## indium gallium oxide (amorphous, 1 In per 1 Ga), O atom (neighbours Ga at 1.86 Å (which has 4 O), In at 2.19 Å (5 O), In at 2.21 Å (6 O), In at 2.45 Å (6 O); 2.72 Å from the defect) at interstitial H (charge -1; as H on metal; nearest metals In at 1.8 Å, In at 2.1 Å, In at 3.1 Å, Ga at 3.3 Å and Ga at 3.3 Å)
HSE06 ΔSCF on r2SCAN geometries results
remark: not checked against measurements; a learned potential made the glass; usually not the lowest form at this charge; includes a lasting rearrangement of the glass; without the cell's charged background, about 0.2 eV higher per unit of positive charge
core-level O 1s binding-energy shift (relative to its element's mean in the defect-free film): -0.04 eV

## amorphous SiO2 with an orthorhombic Hf0.5Zr0.5O2(100) overlayer, O atom (bonded to 1 Zr at 1.93 Å and 1 Hf at 1.94 Å with an angle of 126°; 2.5 Å from the defect's centre; 0.5 Å into the orthorhombic Hf0.5Zr0.5O2 from the interface) at an O vacancy (charge 0; 3.0 Å into the orthorhombic Hf0.5Zr0.5O2 from the interface) in a stack
HSE06 ΔSCF results
remark: atoms' shifts narrowly missed their lab check; one small model of the interface; the alloy is an ordered stand-in
core-level O 1s binding-energy shift (relative to the mean line inside the orthorhombic Hf0.5Zr0.5O2 without the defect): -0.67 eV